compound, symmetry, system, functional, result
Ge2SeTe (010), Cm, thickness t = 6.1 Å, DFT-HSE06, CBM depth below vacuum 4.16 eV
RhPt, R-3m, "(11-20) surface, 6.8 Å film", CHGNet 0.3.0 (machine-learned potential), surface energy 1.55 J m⁻²